[PET-OMat-S (machine-learned potential)] trigonal GaBSb₂ in P3m1, No. 156: enthalpy of formation = 0.30 eV/atom
[DFT (PBEsol)] rhombohedral ordered YSc₀.₅Ga₀.₅N₂ in R3̄m, No. 166: enthalpy of formation = -1.44 eV/atom
[PET-OMat-S (machine-learned potential)] rhombohedral NiPd in R3̄m, No. 166: enthalpy of formation = 0.05 eV/atom
[r2SCAN+rVV10] tetragonal HfWO₅ in I4mm, No. 107 (remark: doubtful: it includes the strain energy of another functional's geometry): enthalpy of formation = -2.78 eV/atom
[WC] tetragonal ordered Ba₀.₅Sr₀.₅ZrO₃ in I4̄2m, No. 121 (remark: doubtful: it includes the strain energy of another functional's geometry): enthalpy of formation = -3.52 eV/atom
[DFT (PBEsol)] orthorhombic ordered Ta₀.₅Nb₀.₅W in Pmmm, No. 47: enthalpy of formation = -0.06 eV/atom
[DFT (PBE)] rhombohedral Ba₂LaTaO₆ in R3̄, No. 148: enthalpy of formation = -3.10 eV/atom
[r2SCAN meta-GGA] cubic Pb₂SnZrO₆ in Fm3̄m, No. 225: enthalpy of formation = -2.13 eV/atom
[DFT-LDA] orthorhombic TiHf₂Si₆ in C222, No. 21: enthalpy of formation = -0.61 eV/atom
[MACE-MPA-0 (machine-learned potential)] AuAlO2 in P4/mmm (remark: doubtful: it includes the strain energy of another functional's geometry): enthalpy of formation = -1.19 eV/atom
[PBE+D3(BJ)] hexagonal Ag₃Sb in P6̄m2, No. 187 (remark: doubtful: it includes the strain energy of another functional's geometry): enthalpy of formation = 0.14 eV/atom; vs experiment: Ag3Sb (phase not stated): formation enthalpy -23 kJ/mol, or -0.0596 eV/atom (298 K)
[DFT-LDA] tetragonal KLaInTaO₆ in P4mm, No. 99 (remark: doubtful: it includes the strain energy of another functional's geometry): enthalpy of formation = -2.87 eV/atom
[MACE-MPA-0 (machine-learned potential)] monoclinic InLi₇O₄ in C2/m, No. 12: enthalpy of formation = -1.48 eV/atom
[PET-OMat-S (machine-learned potential)] monoclinic ordered In₀.₇₅Ga₀.₂₅As₀.₂₅Sb₀.₇₅ in Cm, No. 8: enthalpy of formation = -0.14 eV/atom
[PBE+D3(BJ)] trigonal WZrS₄ in P3̄m1, No. 164: enthalpy of formation = -1.13 eV/atom
[PBE+U] orthorhombic Eu₃CrB₇ in Cmcm, No. 63: enthalpy of formation = -0.07 eV/atom
[PET-MAD-S 1.6 (machine-learned potential)] rhombohedral SnGeSi₁₂ in R3m, No. 160: enthalpy of formation = 0.05 eV/atom
[r2SCAN meta-GGA] TaNbCN in P3m1: enthalpy of formation = -0.85 eV/atom
[RPBE] monoclinic LuYTa₂O₈ in C2, No. 5 (remark: doubtful: it includes the strain energy of another functional's geometry): enthalpy of formation = -3.24 eV/atom
[r2SCAN meta-GGA] Nb3Al3C5 in P63/mmc: enthalpy of formation = -0.43 eV/atom
[revTPSS] rhombohedral Li₂SnWO₆ in R3, No. 146 (remark: doubtful: it includes the strain energy of another functional's geometry): enthalpy of formation = -1.98 eV/atom
[r2SCAN meta-GGA] AuMnS2 in R-3m (remark: doubtful: it includes the strain energy of another functional's geometry): enthalpy of formation = -0.51 eV/atom
[DFT (PBE)] monoclinic ordered NiGe₀.₃₇₅Si₀.₆₂₅ in Cm, No. 8 (remark: doubtful: it includes the strain energy of another functional's geometry): enthalpy of formation = -0.39 eV/atom
[PET-OMAD-S (machine-learned potential)] monoclinic ScYN₂ in P2/m, No. 10: enthalpy of formation = -1.93 eV/atom
[PET-MAD-S 1.6 (machine-learned potential)] Na8Al3InPb4 in P-6m2: enthalpy of formation = -0.08 eV/atom
[r2SCAN meta-GGA] trigonal In₂CO in P3m1, No. 156: enthalpy of formation = -0.23 eV/atom
[PET-MAD-S 1.6 (machine-learned potential)] GeSi7C8 in P3m1: enthalpy of formation = -0.25 eV/atom
[PET-OMat-S (machine-learned potential)] Pd2Co6GeSi7 in Pm: enthalpy of formation = -0.47 eV/atom
[rSCAN] monoclinic ordered Zr₀.₅Ti₀.₅Si in Pm, No. 6 (remark: doubtful: it includes the strain energy of another functional's geometry): enthalpy of formation = -0.87 eV/atom
[PET-OMat-S (machine-learned potential)] orthorhombic Ru₃Co₂NiCu₂ in C222, No. 21: enthalpy of formation = 0.22 eV/atom
[MACE-MPA-0+D3(BJ) (machine-learned potential)] orthorhombic GeSi₂O₆ in C222, No. 21: enthalpy of formation = -2.57 eV/atom
[DFT (PBE)] Ba2Ni3As2P2 in Ibam: enthalpy of formation = -0.73 eV/atom